DFT results

MACE-MPA-0 (machine-learned potential) gives the (110) surface of LaAlGe [I41md] (4.6 Å film) a surface formation energy of 0.9 J/m^2.
GGA-PBE predicts that the (0001) surface of layered hexagonal AlN [P63/mmc] (8.4 Å film) has a surface formation energy of 0.8 J/m^2.
r²SCAN gives the (110) surface of Nb2WCrN2 [P4mm] (4.3 Å film) (remark: doubtful) a surface formation energy of 2.4 J/m^2.
GGA-PBE gives the (11-20) face of PbSnSSe [R3m] (6.4 Å slab) a surface formation energy of 0.3 J/m^2.
PBE+U gives the (100) face of LiCuO₂ [C2/m] (5.0 Å slab) (remark: doubtful: it includes the strain energy of another functional's geometry) a surface formation energy of 0.1 J/m^2.
PET-OMat-S (machine-learned potential) predicts that the (110) face of B1 yttrium antimonide (6.5 Å slab) has a surface formation energy of 1.1 J/m^2.
GGA-PBEsol predicts that the (11-20) face of titanium monophosphide [P6₃/mmc] (8.6 Å slab) has a surface formation energy of 2.0 J/m^2.
GGA-PBE predicts that the (100) face of orthorhombic lanthanum scandate [Pnma] (11.5 Å slab) (remark: doubtful: it includes the strain energy of another functional's geometry) has a surface formation energy of 1.1 J/m^2.
RPBE gives the (11-20) face of AuSbTe₂ [R3m] (4.1 Å slab) (remark: doubtful: it includes the strain energy of another functional's geometry) a surface formation energy of 0.1 J/m^2.
GGA-PBEsol gives the (001) face of B1 hafnium monocarbide (20.7 Å slab) a surface formation energy of 2.0 J/m^2. When HfC (phase not stated) is measured, the mean surface energy is 2.13 J/m² (1723 K, multiphase equilibrium).
PET-MAD-S 1.6 (machine-learned potential) gives the (100) face of Ir₃Rh [I4/mmm] (3.8 Å slab) a surface formation energy of 2.9 J/m^2.
r²SCAN gives the (0001) surface of MgCuO3 [R-3] (18.2 Å film) a surface formation energy of 0.8 J/m^2.